DFT results

MACE-MPA-0 (machine-learned potential) run on MnCoZrSi₂ (I4̄m2) (remark: without LO-TO splitting) finished: highest zone-center phonon frequency = 417 cm-1
MACE-MPA-0 (machine-learned potential) run on Lu₂TiNbO₇ (Cmcm) (remark: without LO-TO splitting) finished: highest zone-center phonon frequency = 913 cm-1
PBEsol run on In3PAs2 (P4/mmm) (remark: doubtful: the cell's symmetry or starting geometry may have kept it from a lower structure; without LO-TO splitting) finished: highest zone-center phonon frequency = 136 cm-1
PBEsol run on Cd₂SnS₃ (Immm) (remark: without LO-TO splitting) finished: highest zone-center phonon frequency = 227 cm-1